Simulation summary

Within binary-encounter-Bethe (BEB) theory on G0W0 levels//ωB97X-D3(BJ), gaseous SiF3(OPh) (name: trifluoro(phenoxy)silane) (remark: not checked against measurements) is found to have an electron ionization (EI) cross-section peak energy of 88 eV.
Within binary-encounter-Bethe (BEB) theory on G0W0 levels//ωB97X-D3(BJ), gaseous TeOF2 (name: difluorooxotellurium) (remark: not checked against measurements) is found to have an electron ionization (EI) cross-section peak energy of 96 eV.
Within binary-encounter-Bethe (BEB) theory on G0W0 levels//ωB97X-D3(BJ), gaseous GeMe2(NMe2) (name: (dimethylamido)dimethylgermanium) (remark: not checked against measurements) is found to have an electron ionization (EI) cross-section peak energy of 68 eV.
Within binary-encounter-Bethe (BEB) theory on G0W0 levels//ωB97X-D3(BJ), gaseous InCl2(NH3) (name: amminedichloroindium) (remark: not checked against measurements) is found to have an electron ionization (EI) cross-section peak energy of 70 eV.